Relaxed structures from a DFT study of Co on Ag's site at the 1/2⟨110⟩ edge dislocation in Ag (Fm-3m)

They can include metastable forms and reference structures, such as a clean host or a free molecule. Learned potentials proposed many of the starting structures, and made any amorphous part.

The defect in the dipole's cell (Ag743Co, net moment 1.5 μB), relaxed in PBEsol with the first 500 atoms held:
744
Lattice="44.7243 0 0 0.0742 28.0606 2.4825 0 0 9.93" pbc="T T T"
Ag 2.851 1.278 0.74
Ag 17.828 1.309 0.727
Ag 5.831 1.37 0.713
Ag 8.823 1.406 0.7
Ag 11.834 1.407 0.698
Ag 14.84 1.382 0.706
Ag 26.768 0.944 0.816
Ag 29.738 0.881 0.825
Ag 32.713 0.858 0.827
Ag 35.686 0.871 0.828
Ag 38.652 0.923 0.821
Ag 41.619 1.02 0.801
Ag 23.794 1.052 0.793
Ag 44.594 1.149 0.772
Ag 20.813 1.187 0.76
Ag 2.205 8.219 0.763
Ag 18.615 8.267 0.823
Ag 4.942 8.344 0.886
Ag 15.89 8.344 0.969
Ag 7.666 8.354 1.034
Ag 10.408 8.318 1.119
Ag 13.159 8.323 1.093
Ag 7.291 3.689 1.427
Ag 10.323 3.689 1.405
Ag 13.361 3.683 1.412
Ag 16.388 3.652 1.448
Ag 22.384 3.413 1.539
Ag 1.283 3.509 1.516
Ag 19.396 3.549 1.497
Ag 4.277 3.631 1.471
Ag 36.99 10.206 1.524
Ag 39.812 10.262 1.542
Ag 28.304 3.215 1.581
Ag 31.247 3.175 1.585
Ag 34.188 3.17 1.587
Ag 37.128 3.201 1.586
Ag 25.353 3.294 1.567
Ag 40.073 3.27 1.574
Ag 43.03 3.377 1.551
Ag 42.62 10.367 1.566
Ag 0.684 10.513 1.605
Ag 39.712 17.345 1.584
Ag 3.462 10.659 1.667
Ag 6.243 10.733 1.748
Ag 17.342 10.686 1.708
Ag 42.49 17.479 1.653
Ag 0.55 17.631 1.697
Ag 3.353 17.748 1.724
Ag 6.171 17.817 1.743
Ag 14.646 17.824 1.748
Ag 9.02 10.729 1.817
Ag 11.79 10.718 1.832
Ag 14.562 10.723 1.789
Ag 8.997 17.844 1.758
Ag 11.822 17.844 1.761
Ag 8.808 5.973 2.09
Ag 11.844 5.965 2.076
Ag 14.892 5.957 2.115
Ag 17.975 5.896 2.209
Ag 5.738 5.956 2.161
Ag 41.464 5.625 2.344
Ag 23.972 5.651 2.331
Ag 44.409 5.737 2.311
Ag 21.005 5.773 2.288
Ag 2.676 5.865 2.253
Ag 29.819 5.511 2.363
Ag 32.726 5.492 2.366
Ag 35.631 5.503 2.367
Ag 38.542 5.545 2.361
Ag 26.904 5.562 2.354
Ag 38.371 12.588 2.378
Ag 41.173 12.672 2.41
Ag 43.964 12.809 2.443
Ag 7.437 27.154 2.445
Ag 10.408 27.176 2.444
Ag 13.383 27.163 2.445
Ag 2.026 12.96 2.481
Ag 4.818 13.067 2.527
Ag 40.976 19.775 2.482
Ag 40.269 26.726 2.541
Ag 43.249 26.849 2.509
Ag 1.503 26.981 2.479
Ag 19.326 27.015 2.471
Ag 4.472 27.089 2.455
Ag 16.354 27.112 2.452
Ag 7.614 13.105 2.576
Ag 10.404 13.104 2.605
Ag 13.193 13.098 2.594
Ag 15.985 13.076 2.55
Ag 43.745 19.926 2.555
Ag 1.839 20.052 2.575
Ag 4.688 20.14 2.578
Ag 7.549 20.188 2.581
Ag 10.413 20.203 2.584
Ag 13.275 20.193 2.583
Ag 34.289 26.625 2.573
Ag 37.287 26.649 2.564
Ag 1.36 1.215 3.238
Ag 4.34 1.331 3.207
Ag 19.32 1.252 3.226
Ag 7.325 1.394 3.187
Ag 10.328 1.41 3.181
Ag 13.339 1.399 3.183
Ag 16.335 1.353 3.197
Ag 34.17 7.833 3.171
Ag 37.033 7.854 3.174
Ag 39.893 7.911 3.177
Ag 42.737 8.008 3.181
Ag 0.821 8.142 3.21
Ag 39.749 14.986 3.238
Ag 28.253 0.907 3.305
Ag 31.225 0.865 3.309
Ag 34.2 0.86 3.31
Ag 37.169 0.891 3.308
Ag 25.282 0.993 3.289
Ag 40.134 0.966 3.295
Ag 22.304 1.118 3.26
Ag 43.105 1.082 3.269
Ag 19.987 8.192 3.252
Ag 3.578 8.291 3.299
Ag 42.539 15.107 3.282
Ag 0.601 15.26 3.319
Ag 17.251 8.322 3.375
Ag 6.304 8.363 3.445
Ag 3.395 15.386 3.351
Ag 6.198 15.457 3.383
Ag 9.004 15.478 3.409
Ag 11.808 15.476 3.415
Ag 14.612 15.46 3.395
Ag 0.195 22.325 3.434
Ag 3.134 22.431 3.405
Ag 6.052 22.502 3.391
Ag 8.961 22.537 3.387
Ag 11.866 22.54 3.388
Ag 14.774 22.515 3.392
Ag 14.527 8.338 3.522
Ag 41.941 22.197 3.485
Ag 9.034 8.334 3.572
Ag 11.785 8.315 3.603
Ag 38.895 22.092 3.571
Ag 5.781 3.67 3.93
Ag 8.806 3.692 3.894
Ag 11.843 3.686 3.887
Ag 14.876 3.675 3.91
Ag 23.871 3.349 4.037
Ag 41.549 3.32 4.047
Ag 44.516 3.442 4.017
Ag 20.892 3.481 4.002
Ag 2.778 3.575 3.977
Ag 17.894 3.609 3.955
Ag 38.402 10.228 4.015
Ag 41.218 10.309 4.035
Ag 26.83 3.249 4.058
Ag 29.776 3.19 4.066
Ag 32.718 3.168 4.068
Ag 35.658 3.181 4.069
Ag 38.599 3.23 4.064
Ag 44.016 10.436 4.065
Ag 2.073 10.59 4.115
Ag 41.101 17.405 4.104
Ag 4.852 10.708 4.189
Ag 15.952 10.715 4.233
Ag 43.88 17.557 4.16
Ag 1.949 17.695 4.195
Ag 4.76 17.789 4.216
Ag 7.584 17.835 4.234
Ag 10.41 17.846 4.244
Ag 13.234 17.837 4.239
Ag 43.327 24.556 4.23
Ag 1.575 24.684 4.197
Ag 4.529 24.784 4.176
Ag 7.472 24.844 4.168
Ag 16.298 24.805 4.175
Ag 10.412 24.866 4.168
Ag 13.353 24.854 4.169
Ag 7.633 10.738 4.27
Ag 10.406 10.721 4.314
Ag 13.175 10.72 4.3
Ag 37.328 24.352 4.319
Ag 40.337 24.427 4.273
Ag 16.433 5.937 4.64
Ag 7.278 5.972 4.6
Ag 10.327 5.968 4.559
Ag 13.363 5.963 4.571
Ag 19.499 5.839 4.736
Ag 4.199 5.92 4.693
Ag 28.363 5.532 4.842
Ag 31.273 5.498 4.847
Ag 34.178 5.494 4.849
Ag 37.086 5.52 4.848
Ag 25.441 5.602 4.827
Ag 40.001 5.581 4.837
Ag 22.495 5.708 4.795
Ag 42.932 5.678 4.812
Ag 1.173 5.801 4.769
Ag 39.773 12.623 4.877
Ag 42.57 12.736 4.909
Ag 0.633 12.886 4.944
Ag 39.609 19.711 4.902
Ag 2.988 27.04 4.948
Ag 5.954 27.127 4.931
Ag 14.869 27.143 4.93
Ag 17.839 27.069 4.942
Ag 8.922 27.17 4.926
Ag 11.896 27.174 4.927
Ag 3.421 13.022 4.986
Ag 6.216 13.094 5.035
Ag 42.354 19.851 5.01
Ag 38.779 26.68 5.037
Ag 41.759 26.784 5.008
Ag 44.739 26.916 4.976
Ag 20.815 26.952 4.968
Ag 9.01 13.107 5.078
Ag 11.798 13.101 5.087
Ag 14.588 13.092 5.058
Ag 0.425 19.994 5.052
Ag 3.261 20.101 5.06
Ag 6.118 20.168 5.062
Ag 8.981 20.199 5.065
Ag 11.844 20.201 5.067
Ag 14.705 20.178 5.064
Ag 35.791 26.632 5.053
Ag 44.594 1.149 5.736
Ag 20.813 1.187 5.725
Ag 2.851 1.278 5.705
Ag 17.828 1.309 5.692
Ag 5.831 1.37 5.678
Ag 8.823 1.406 5.665
Ag 11.834 1.407 5.663
Ag 14.84 1.382 5.671
Ag 35.602 7.84 5.655
Ag 38.464 7.878 5.658
Ag 41.318 7.954 5.66
Ag 44.147 8.07 5.673
Ag 2.206 8.219 5.728
Ag 41.145 15.039 5.744
Ag 26.768 0.944 5.781
Ag 29.738 0.881 5.79
Ag 32.713 0.858 5.792
Ag 35.686 0.87 5.793
Ag 38.651 0.923 5.786
Ag 41.619 1.02 5.766
Ag 23.794 1.052 5.758
Ag 18.615 8.267 5.788
Ag 43.932 15.184 5.784
Ag 1.997 15.329 5.818
Ag 4.796 15.429 5.849
Ag 4.942 8.344 5.851
Ag 15.89 8.344 5.934
Ag 7.601 15.472 5.88
Ag 10.407 15.479 5.898
Ag 13.21 15.471 5.89
Ag 43.437 22.262 5.939
Ag 1.668 22.382 5.9
Ag 4.594 22.471 5.879
Ag 7.507 22.523 5.871
Ag 10.414 22.542 5.87
Ag 13.32 22.531 5.872
Ag 16.231 22.489 5.879
Ag 7.666 8.354 5.999
Ag 40.428 22.137 6.005
Ag 10.408 8.318 6.084
Ag 13.159 8.323 6.058
Ag 4.277 3.631 6.436
Ag 7.291 3.689 6.392
Ag 10.324 3.689 6.37
Ag 13.361 3.683 6.378
Ag 16.388 3.652 6.413
Ag 28.304 3.215 6.546
Ag 25.353 3.294 6.532
Ag 40.073 3.27 6.54
Ag 22.384 3.413 6.504
Ag 43.03 3.377 6.516
Ag 1.283 3.509 6.481
Ag 19.396 3.549 6.462
Ag 36.99 10.206 6.489
Ag 39.812 10.262 6.507
Ag 42.62 10.367 6.531
Ag 39.712 17.345 6.549
Ag 31.247 3.175 6.55
Ag 34.188 3.17 6.552
Ag 37.128 3.201 6.55
Ag 0.684 10.512 6.57
Ag 3.462 10.659 6.632
Ag 42.49 17.479 6.618
Ag 8.942 24.859 6.65
Ag 6.243 10.733 6.713
Ag 17.343 10.687 6.673
Ag 0.55 17.631 6.662
Ag 3.353 17.748 6.689
Ag 6.171 17.817 6.708
Ag 8.997 17.844 6.723
Ag 11.822 17.844 6.725
Ag 14.646 17.824 6.713
Ag 41.834 24.489 6.733
Ag 0.092 24.622 6.695
Ag 3.054 24.738 6.667
Ag 6.001 24.819 6.653
Ag 14.825 24.834 6.654
Ag 17.773 24.765 6.664
Ag 11.883 24.864 6.651
Ag 9.02 10.73 6.781
Ag 11.79 10.718 6.797
Ag 14.563 10.723 6.754
Ag 38.835 24.379 6.779
Ag 11.843 5.965 7.041
Ag 5.738 5.956 7.126
Ag 8.807 5.973 7.055
Ag 14.893 5.957 7.08
Ag 2.676 5.865 7.218
Ag 17.974 5.896 7.174
Ag 29.819 5.511 7.328
Ag 32.726 5.492 7.331
Ag 35.631 5.503 7.332
Ag 38.542 5.546 7.326
Ag 26.904 5.562 7.319
Ag 41.464 5.625 7.309
Ag 23.972 5.651 7.296
Ag 44.409 5.737 7.276
Ag 21.005 5.773 7.252
Ag 38.371 12.589 7.343
Ag 41.173 12.673 7.375
Ag 43.964 12.809 7.408
Ag 2.026 12.96 7.446
Ag 40.976 19.775 7.447
Ag 1.503 26.981 7.444
Ag 19.326 27.015 7.436
Ag 4.472 27.089 7.42
Ag 16.354 27.112 7.416
Ag 7.437 27.154 7.41
Ag 10.408 27.176 7.409
Ag 13.383 27.163 7.411
Ag 4.818 13.067 7.492
Ag 7.614 13.105 7.541
Ag 15.985 13.076 7.515
Ag 43.745 19.926 7.52
Ag 1.839 20.052 7.54
Ag 4.688 20.14 7.543
Ag 7.549 20.188 7.546
Ag 10.413 20.203 7.549
Ag 13.275 20.193 7.548
Ag 34.289 26.625 7.538
Ag 37.287 26.649 7.529
Ag 40.269 26.726 7.506
Ag 43.249 26.849 7.474
Ag 10.404 13.104 7.57
Ag 13.192 13.098 7.559
Ag 10.327 1.41 8.146
Ag 13.339 1.398 8.148
Ag 34.17 7.833 8.136
Ag 37.033 7.854 8.139
Ag 39.893 7.911 8.141
Ag 42.737 8.008 8.146
Ag 22.304 1.118 8.225
Ag 43.105 1.082 8.234
Ag 1.36 1.215 8.203
Ag 4.34 1.331 8.172
Ag 19.32 1.252 8.191
Ag 7.325 1.394 8.152
Ag 16.335 1.353 8.162
Ag 0.821 8.142 8.175
Ag 19.987 8.192 8.217
Ag 39.749 14.986 8.203
Ag 42.539 15.107 8.247
Ag 28.253 0.907 8.27
Ag 31.225 0.865 8.274
Ag 34.2 0.86 8.275
Ag 37.169 0.891 8.273
Ag 25.282 0.993 8.254
Ag 40.134 0.966 8.26
Ag 3.578 8.291 8.264
Ag 17.251 8.322 8.34
Ag 0.601 15.26 8.284
Ag 3.395 15.386 8.316
Ag 6.198 15.457 8.348
Ag 6.304 8.363 8.41
Ag 9.004 15.478 8.374
Ag 11.808 15.476 8.38
Ag 14.612 15.46 8.36
Ag 41.941 22.198 8.45
Ag 0.196 22.325 8.399
Ag 3.134 22.43 8.37
Ag 6.052 22.502 8.356
Ag 8.961 22.537 8.352
Ag 11.866 22.54 8.353
Ag 14.774 22.515 8.357
Ag 9.034 8.333 8.537
Ag 14.527 8.338 8.487
Ag 38.895 22.092 8.536
Ag 11.785 8.315 8.568
Ag 2.778 3.575 8.942
Ag 17.894 3.609 8.92
Ag 5.782 3.67 8.895
Ag 8.805 3.692 8.86
Ag 11.843 3.686 8.852
Ag 14.877 3.675 8.874
Ag 26.83 3.249 9.023
Ag 29.776 3.19 9.031
Ag 32.718 3.168 9.033
Ag 35.658 3.181 9.034
Ag 38.599 3.23 9.029
Ag 23.871 3.349 9.002
Ag 41.55 3.319 9.012
Ag 44.516 3.442 8.982
Ag 20.893 3.481 8.967
Ag 38.402 10.228 8.98
Ag 41.218 10.309 9
Ag 44.016 10.436 9.03
Ag 2.073 10.59 9.08
Ag 41.101 17.405 9.068
Ag 43.88 17.557 9.124
Ag 4.529 24.783 9.141
Ag 7.472 24.844 9.133
Ag 16.298 24.805 9.14
Ag 10.413 24.866 9.133
Ag 13.353 24.854 9.134
Ag 4.852 10.708 9.154
Ag 7.633 10.737 9.235
Ag 15.952 10.715 9.198
Ag 1.949 17.695 9.159
Ag 4.761 17.789 9.18
Ag 7.584 17.835 9.198
Ag 10.41 17.847 9.208
Ag 13.234 17.837 9.203
Ag 40.337 24.427 9.238
Ag 43.327 24.556 9.195
Ag 1.575 24.684 9.162
Ag 10.405 10.721 9.279
Ag 13.175 10.721 9.265
Ag 37.328 24.352 9.284
Ag 10.328 5.968 9.524
Ag 13.363 5.963 9.535
Ag 16.434 5.937 9.606
Ag 7.278 5.973 9.566
Ag 1.173 5.801 9.734
Ag 19.5 5.839 9.701
Ag 4.199 5.92 9.658
Ag 28.363 5.532 9.807
Ag 31.273 5.498 9.812
Ag 34.178 5.494 9.814
Ag 37.086 5.52 9.813
Ag 25.441 5.602 9.792
Ag 40.001 5.581 9.802
Ag 22.495 5.708 9.76
Ag 42.932 5.678 9.777
Ag 39.773 12.623 9.842
Ag 42.57 12.736 9.874
Ag 0.633 12.886 9.909
Ag 39.609 19.711 9.866
Ag 44.739 26.916 9.94
Ag 2.988 27.04 9.912
Ag 20.815 26.952 9.932
Ag 5.954 27.127 9.895
Ag 14.869 27.143 9.894
Ag 17.839 27.069 9.906
Ag 8.921 27.17 9.89
Ag 11.896 27.174 9.892
Ag 3.421 13.022 9.951
Ag 6.216 13.094 10
Ag 9.01 13.106 10.043
Ag 14.588 13.092 10.023
Ag 42.354 19.851 9.974
Ag 0.425 19.994 10.016
Ag 3.261 20.101 10.024
Ag 6.118 20.168 10.026
Ag 8.981 20.199 10.029
Ag 11.844 20.201 10.031
Ag 14.705 20.178 10.028
Ag 35.791 26.632 10.017
Ag 38.779 26.68 10.001
Ag 41.759 26.784 9.972
Ag 11.798 13.101 10.052
Ag 35.602 7.84 10.62
Ag 38.464 7.878 10.623
Ag 41.318 7.954 10.625
Ag 44.147 8.07 10.638
Ag 41.145 15.039 10.708
Ag 43.932 15.184 10.748
Ag 1.997 15.329 10.782
Ag 4.796 15.429 10.813
Ag 7.601 15.472 10.844
Ag 4.595 22.471 10.843
Ag 7.507 22.523 10.835
Ag 10.414 22.542 10.834
Ag 13.32 22.531 10.836
Ag 16.231 22.489 10.843
Ag 10.406 15.479 10.862
Ag 13.21 15.471 10.854
Ag 43.437 22.262 10.903
Ag 1.668 22.382 10.864
Ag 40.428 22.137 10.969
Ag 3.054 24.739 11.631
Ag 6.002 24.819 11.617
Ag 14.825 24.834 11.618
Ag 17.773 24.765 11.628
Ag 8.943 24.859 11.614
Ag 11.883 24.864 11.615
Ag 38.835 24.379 11.743
Ag 41.834 24.489 11.697
Ag 0.092 24.622 11.659
Ag 21.371 8.113 0.733
Ag 28.516 10.228 1.525
Ag 31.339 10.193 1.511
Ag 34.164 10.189 1.512
Ag 25.703 10.296 1.549
Ag 22.903 10.407 1.585
Ag 20.122 10.563 1.636
Ag 25.854 17.369 1.556
Ag 23.073 17.512 1.65
Ag 20.281 17.663 1.697
Ag 17.47 17.768 1.726
Ag 32.77 19.717 2.148
Ag 30.022 19.699 2.207
Ag 35.518 19.69 2.203
Ag 29.957 12.57 2.349
Ag 32.76 12.557 2.337
Ag 35.565 12.559 2.349
Ag 38.246 19.674 2.344
Ag 27.155 12.626 2.373
Ag 24.356 12.707 2.42
Ag 27.303 19.695 2.361
Ag 21.569 12.855 2.46
Ag 18.78 12.997 2.501
Ag 24.582 19.797 2.491
Ag 25.292 26.751 2.535
Ag 22.308 26.882 2.5
Ag 21.811 19.957 2.551
Ag 18.989 20.078 2.571
Ag 16.137 20.154 2.578
Ag 31.275 26.628 2.572
Ag 28.274 26.662 2.562
Ag 31.307 7.838 3.17
Ag 25.596 7.936 3.177
Ag 28.447 7.869 3.171
Ag 22.768 8.043 3.196
Ag 31.371 14.935 3.152
Ag 34.159 14.929 3.152
Ag 36.952 14.933 3.188
Ag 25.79 15.018 3.231
Ag 28.58 14.958 3.173
Ag 23.003 15.148 3.29
Ag 20.214 15.298 3.327
Ag 17.417 15.407 3.361
Ag 20.632 22.355 3.428
Ag 17.693 22.453 3.402
Ag 23.611 22.227 3.474
Ag 26.651 22.111 3.57
Ag 29.727 22.066 3.659
Ag 32.776 22.067 3.679
Ag 35.818 22.06 3.653
Ag 29.99 17.311 3.94
Ag 32.763 17.316 3.917
Ag 35.537 17.3 3.948
Ag 29.927 10.206 3.999
Ag 32.751 10.19 3.993
Ag 35.577 10.194 3.999
Ag 24.301 10.344 4.049
Ag 27.108 10.254 4.017
Ag 27.224 17.331 4.026
Ag 38.319 17.309 4.024
Ag 21.512 10.485 4.091
Ag 24.459 17.437 4.112
Ag 18.733 10.635 4.152
Ag 21.676 17.594 4.162
Ag 18.876 17.723 4.196
Ag 16.06 17.801 4.221
Ag 22.228 24.588 4.221
Ag 19.253 24.714 4.191
Ag 31.256 24.345 4.347
Ag 34.298 24.343 4.347
Ag 28.226 24.364 4.32
Ag 25.218 24.456 4.267
Ag 31.396 19.714 4.645
Ag 34.148 19.71 4.644
Ag 28.555 12.589 4.842
Ag 31.357 12.563 4.824
Ag 34.161 12.556 4.823
Ag 36.967 12.568 4.846
Ag 28.664 19.678 4.765
Ag 36.884 19.672 4.751
Ag 25.755 12.655 4.881
Ag 22.964 12.78 4.925
Ag 25.948 19.734 4.925
Ag 20.177 12.932 4.962
Ag 17.384 13.046 5.008
Ag 23.2 19.886 5.01
Ag 20.403 20.024 5.048
Ag 26.782 26.701 5.035
Ag 23.798 26.817 5.001
Ag 17.564 20.122 5.058
Ag 29.772 26.64 5.052
Ag 32.781 26.623 5.056
Ag 29.971 14.944 5.646
Ag 32.762 14.934 5.63
Ag 35.553 14.928 5.649
Ag 32.738 7.833 5.652
Ag 27.019 7.899 5.657
Ag 29.876 7.851 5.653
Ag 24.179 7.985 5.667
Ag 21.372 8.115 5.699
Ag 27.185 14.973 5.687
Ag 38.35 14.951 5.695
Ag 24.401 15.08 5.751
Ag 21.613 15.227 5.792
Ag 18.819 15.361 5.827
Ag 16.016 15.44 5.861
Ag 22.112 22.296 5.931
Ag 19.158 22.41 5.895
Ag 25.115 22.17 5.999
Ag 28.183 22.064 6.109
Ag 37.353 22.066 6.101
Ag 31.255 22.067 6.157
Ag 34.293 22.063 6.156
Ag 31.372 17.317 6.409
Ag 34.147 17.31 6.408
Ag 28.516 10.23 6.491
Ag 31.337 10.197 6.478
Ag 34.163 10.19 6.477
Ag 25.704 10.298 6.516
Ag 28.595 17.307 6.496
Ag 36.926 17.296 6.466
Ag 22.906 10.412 6.552
Ag 20.123 10.564 6.601
Ag 25.857 17.369 6.595
Ag 23.072 17.519 6.624
Ag 20.281 17.665 6.664
Ag 17.47 17.769 6.692
Ag 23.718 24.523 6.727
Ag 20.736 24.656 6.687
Ag 29.736 24.344 6.819
Ag 32.777 24.344 6.833
Ag 35.815 24.342 6.819
Ag 26.72 24.394 6.778
Ag 32.771 19.718 7.113
Ag 30.028 19.703 7.172
Ag 35.519 19.69 7.17
Ag 27.155 12.63 7.348
Ag 29.951 12.584 7.316
Ag 32.757 12.56 7.303
Ag 35.563 12.559 7.314
Ag 27.305 19.645 7.348
Ag 38.246 19.675 7.31
Ag 24.364 12.724 7.388
Ag 21.572 12.857 7.425
Ag 18.782 12.998 7.466
Ag 24.577 19.815 7.452
Ag 21.808 19.961 7.519
Ag 18.987 20.079 7.537
Ag 16.136 20.154 7.544
Ag 31.274 26.627 7.537
Ag 28.275 26.662 7.528
Ag 25.292 26.751 7.502
Ag 22.306 26.885 7.467
Ag 31.307 7.839 8.135
Ag 25.596 7.938 8.143
Ag 28.446 7.872 8.137
Ag 31.36 14.942 8.117
Ag 34.154 14.931 8.117
Ag 22.769 8.045 8.16
Ag 36.95 14.933 8.153
Ag 28.562 14.995 8.161
Ag 25.81 15.061 8.215
Ag 23.011 15.152 8.255
Ag 20.22 15.3 8.292
Ag 17.419 15.408 8.326
Ag 23.603 22.233 8.444
Ag 20.628 22.358 8.393
Ag 17.692 22.454 8.368
Ag 26.649 22.091 8.531
Ag 29.729 22.06 8.627
Ag 32.772 22.065 8.645
Ag 35.817 22.059 8.619
Ag 29.946 17.311 8.914
Ag 32.75 17.316 8.882
Ag 35.533 17.3 8.913
Ag 29.926 10.211 8.964
Ag 32.751 10.189 8.957
Ag 35.578 10.194 8.964
Ag 27.108 10.26 8.984
Ag 24.302 10.35 9.013
Co 27.227 17.334 8.989
Ag 38.318 17.309 8.989
Ag 21.511 10.483 9.055
Ag 18.733 10.635 9.116
Ag 24.505 17.43 9.065
Ag 21.691 17.593 9.126
Ag 18.881 17.723 9.161
Ag 16.06 17.801 9.185
Ag 25.221 24.445 9.233
Ag 22.224 24.591 9.189
Ag 19.252 24.715 9.157
Ag 31.256 24.345 9.312
Ag 34.297 24.342 9.311
Ag 28.224 24.357 9.281
Ag 31.388 19.712 9.611
Ag 34.143 19.707 9.609
Ag 28.652 19.645 9.721
Ag 36.882 19.672 9.716
Ag 28.554 12.601 9.81
Ag 31.359 12.562 9.787
Ag 34.162 12.555 9.788
Ag 36.968 12.568 9.81
Ag 25.757 12.67 9.846
Ag 22.961 12.777 9.887
Ag 20.175 12.93 9.927
Ag 25.962 19.684 9.864
Ag 17.383 13.046 9.972
Ag 23.214 19.881 9.975
Ag 20.409 20.023 10.012
Ag 17.566 20.121 10.023
Ag 29.77 26.639 10.016
Ag 32.781 26.624 10.02
Ag 26.783 26.698 9.999
Ag 23.801 26.813 9.965
Ag 32.739 7.832 10.617
Ag 27.02 7.899 10.621
Ag 29.876 7.851 10.617
Ag 24.178 7.985 10.631
Ag 29.98 14.937 10.614
Ag 32.765 14.932 10.593
Ag 35.555 14.927 10.613
Ag 27.186 15.017 10.632
Ag 38.351 14.95 10.66
Ag 24.391 15.07 10.715
Ag 21.609 15.225 10.756
Ag 16.015 15.44 10.826
Ag 18.817 15.36 10.791
Ag 22.114 22.292 10.896
Ag 19.159 22.408 10.86
Ag 25.128 22.142 10.957
Ag 28.201 22.068 11.061
Ag 31.256 22.066 11.123
Ag 34.292 22.062 11.12
Ag 37.353 22.066 11.065
Ag 28.591 17.321 11.382
Ag 31.373 17.315 11.367
Ag 34.148 17.309 11.372
Ag 36.926 17.296 11.429
Ag 26.72 24.39 11.74
Ag 23.724 24.514 11.688
Ag 20.737 24.654 11.653
Ag 29.738 24.348 11.784
Ag 32.777 24.344 11.797
Ag 35.815 24.341 11.783
